DFT results

[PBEsol on HSE06 geometries] β-Ga2O3 [C2/m], Ca on Ga's site next to Li on Ga's site, charge -2, spin 1/2, on the Ga site with 4 O at a mean 1.84 Å and the Ga site with 6 O at a mean 2.00 Å, about C1 symmetry, nucleus: O with 1 Ga at 1.93 Å, 1 Li at 1.95 Å and 1 Ca at 2.28 Å, with the most spin: isotropic ¹⁷O hyperfine constant A_iso = -23.1 MHz, electron–nuclear dipolar coupling constant T for ¹⁷O (A∥ = A_iso + 2T) = -102 MHz, oxygen-17 quadrupole coupling constant (QCC) = -11.5 MHz, atomic spin population (Voronoi partitioning) = 0.703 electrons
[PBEsol on HSE06 geometries] alpha-Al2O3, Cl-Ge pair (Cl_O–Ge_Al), charge +1, spin 1/2, about C1 symmetry, nucleus: O with 3 Al at 1.83 to 1.97 Å and 1 Ge at 2.01 Å, 2.01 Å from the atom with the most spin (remark: this charge is never the stable one): isotropic ¹⁷O hyperfine constant A_iso = -114 MHz, electron–nuclear dipolar coupling constant T for ¹⁷O (A∥ = A_iso + 2T) = -20.5 MHz, oxygen-17 quadrupole coupling constant (QCC) = 2.42 MHz, atomic spin population (Voronoi partitioning) = 0.128 electrons
[HSE06] baddeleyite (ZrO2), Ru-for-Zr substitution, charge 0, spin 1, about C1 symmetry, nucleus: O with 1 Ru at 1.89 Å and 2 Zr at 2.11 to 2.21 Å, 1.89 Å from the atom with the most spin: isotropic ¹⁷O hyperfine constant A_iso = -6.26 MHz, electron–nuclear dipolar coupling constant T for ¹⁷O (A∥ = A_iso + 2T) = 7.54 MHz, oxygen-17 quadrupole coupling constant (QCC) = -4.00 MHz, asymmetry of the EFG tensor = 0.28, atomic spin population (Voronoi partitioning) = 0.167 electrons, l = 0 projected spin population in the atom's PAW sphere = 0.002 electrons
[DD-PBE0 on HSE06 geometries] m-HfO2, Ba-vacancy pair (Ba_Hf–Va_O), charge -3, spin 1/2, on the O site with 3 Hf at a mean 2.08 Å, about C1 symmetry, nucleus: O with 4 Hf at 2.13 to 2.23 Å, 5.32 Å from the atom with the most spin: isotropic ¹⁷O hyperfine constant A_iso = -8.68 MHz, electron–nuclear dipolar coupling constant T for ¹⁷O (A∥ = A_iso + 2T) = -0.80 MHz, oxygen-17 quadrupole coupling constant (QCC) = -1.09 MHz, atomic spin population (Voronoi partitioning) = 0.004 electrons